Computed values

rhombohedral As₅B₂Ga₂In in R3m, no. 160, silicon replacing boron (site 2 of 2), substitution level 1/8; r²SCAN (remark: doubtful); substitutional energy -0.54 eV
monoclinic Bi₂STe₂ in C2/m, no. 12; PET-OMAD-S+D3(BJ) (machine-learned potential); bulk elastic modulus 46 GPa
CoAg in P-3m1; MACE-MPA-0 (machine-learned potential); ΔHf 0.28 eV atom⁻¹
tetragonal NbNi in P4/mmm, no. 123, (110) surface plane, film thickness 13.4 Å; HSE12s; calculated band gap 0.00 eV